At the harmonic transition-state theory on RPBE//rev-vdW-DF2 level, the elementary step SiH3F* + * → SiH3* + F* on Mo(111) (remark: it probably has a faster way to split; DFT didn't follow the whole path) shows a log10 kf(200 °C) in s⁻¹ of 11.5, a log10 kf(300 °C) in s⁻¹ of 11.8, a log10 kf(400 °C) in s⁻¹ of 12.1, a log10 of the reverse rate constant in s⁻¹ at 300 °C, per site at unit coverages of -1.0 and a log10 of the reactive sticking probability at 300 °C of 0.0.

According to harmonic transition-state theory on optB88-vdW//rev-vdW-DF2, the CHNH* fragmentation step giving CH* + NH* on an Ru(10-15) slab (remark: the same calculation in rev-vdW-DF2 missed its lab check on barriers) has a log10 kf(200 °C) in s⁻¹ of 4.8, a log10 kf(300 °C) in s⁻¹ of 6.3, a log10 kf(400 °C) in s⁻¹ of 7.3 and a log10 of the reverse rate constant in s⁻¹ at 300 °C, per site at unit coverages of 1.0.